First-principles data

formula & case & method & remark & result \\
\hline
amorphous Si57Al33Y10 oxide & - & a learned potential & - & specific mass 2.669 g/cm^3; atomic number density 71.756 atoms/nm³; mean cation co-ordination number 4.314 \\
amorphous indium-arsenic-tellurium (8 at.% In, 16 at.% As and 76 at.% Te) & - & r²SCAN with HSE06's shift & a learned potential made the glass & index of refraction at 1550 nm 4.441 \\
amorphous tin-germanium-selenium (12 at.% Sn, 21 at.% Ge and 67 at.% Se) & - & r²SCAN+rVV10 & a learned potential made the glass & gravimetric density 4.478 g/cm^3; Young modulus 17.438 GPa; CN_avg 2.630; mean nearest-neighbour bond distance 2.445 Å; energy of formation -0.230 eV per atom \\
amorphous TiO2 & Tl on Ti's site & HSE06 & this method failed its lab check; a learned potential made the glass & σ of ε(0/-1) − E_VBM over sites 0.14 eV; σ of ε(-1/-2) − E_VBM over sites 0.25 eV; σ of ε(-2/-3) − E_VBM over sites 0.62 eV; σ of ε(-1/-3) − E_VBM over sites 0.41 eV \\
amorphous In-Al-Si-Sn-O (cation ratio In:Al:Si:Sn = 38:23:20:19) & - & r²SCAN+rVV10 & a learned potential made the glass; this method failed its lab check; its conductivities tend to be low & Allen-Feldman thermal conductivity at 100 K 0.384 W/m·K; Allen-Feldman thermal conductivity at 150 K 0.519 W/m·K; Allen-Feldman thermal conductivity at 200 K 0.615 W/m·K; Allen-Feldman thermal conductivity at 250 K 0.682 W/m·K; Allen-Feldman thermal conductivity at 400 K 0.792 W/m·K; Allen-Feldman thermal conductivity at 500 K 0.826 W/m·K \\
amorphous Si73Al27 oxynitride with 58% N & - & r²SCAN+rVV10 & a learned potential made the glass; this method failed its lab check; its conductivities tend to be low & Allen-Feldman thermal conductivity at 600 K 1.60 W/m·K \\
amorphous Si₀.₂₇C₀.₇₃:H (26 at.% H, density 1.998 g/cm³) & - & r²SCAN+rVV10 & a learned potential made the glass; this method failed its lab check; its conductivities tend to be low & thermal conductivity at room temperature from Allen-Feldman theory 0.762 W/m·K; thermal diffusivity at room temperature 0.438 mm²/s \\
amorphous germanium-tellurium-selenium (5 at.% Ge, 76 at.% Te and 19 at.% Se) & - & r²SCAN+rVV10 & a learned potential made the glass & specific mass 5.44 g/cm^3 \\
amorphous B₄N (density 2.949 g/cm³) & - & r²SCAN+rVV10 & a learned potential made the glass; the glass is under strong stress & κ_min (Cahill-Pohl, 300 K) 1.9 W/m·K; κ_min (Cahill-Pohl, high-T limit) 5.1 W/m·K; longitudinal sound velocity 14.3 km s⁻¹; S-wave velocity 8.68 km s⁻¹ \\
amorphous SnO₂ & P-for-O substitution, site average & r2SCAN & the same calculation in HSE06 failed its lab check; a learned potential made the glass & (+1/-1) transition level above the valence band 2.31 eV \\
amorphous Ge32Se30S28Te10 & - & r2SCAN & a learned potential made the glass & static relative permittivity 8.756 \\
amorphous Al-Ta-Hf-O (cation ratio Al:Ta:Hf = 44:39:17) & - & r²SCAN+rVV10 & a learned potential made the glass & specific mass 6.61 g/cm^3 \\
amorphous Al/La-doped SiO₂ (13 cation % Al and 10 cation % La) & - & r²SCAN+rVV10 & a learned potential made the glass; the cells have voids & specific mass 2.81 g/cm^3 \\
amorphous germanium-silicon-tellurium (38 at.% Ge, 27 at.% Si and 35 at.% Te) & - & r²SCAN+rVV10 & a learned potential made the glass & specific heat capacity in the harmonic approximation at 100 K 0.194 J/(g K); specific heat capacity in the harmonic approximation at 150 K 0.238 J/(g K); specific heat capacity in the harmonic approximation at 200 K 0.263 J/(g K); specific heat capacity in the harmonic approximation at 250 K 0.278 J/(g K); specific heat capacity in the harmonic approximation at room temperature 0.287 J/(g K); specific heat capacity in the harmonic approximation at 400 K 0.297 J/(g K) \\
amorphous Si$_{0.95}$Al$_{0.05}$O$_{1.14}$N$_{0.56}$ & - & r²SCAN+rVV10 & a learned potential made the glass; this method failed its lab check; its conductivities tend to be low & Allen-Feldman thermal conductivity at 600 K 1.28 W/m·K \\
amorphous Al/In-doped ZnO (15 cation % Al and 5 cation % In) & - & r²SCAN+rVV10 & a learned potential made the glass; this method failed its lab check; its conductivities tend to be low & Allen-Feldman thermal conductivity at 100 K 0.444 W/m·K; Allen-Feldman thermal conductivity at 150 K 0.566 W/m·K; Allen-Feldman thermal conductivity at 200 K 0.647 W/m·K; Allen-Feldman thermal conductivity at 250 K 0.702 W/m·K; Allen-Feldman thermal conductivity at 400 K 0.785 W/m·K; Allen-Feldman thermal conductivity at 500 K 0.810 W/m·K \\